DFT results

DFT-LDA predicts that the (010) surface plane of Ba2SbSnP (space group P21/m) (9.2-Å-thick slab) has an IP of 3.74 eV.
DFT-LDA predicts that the (110) surface plane of CaBiO2Cl (space group P21/m) (10.2-Å-thick slab) has an IP of 6.55 eV.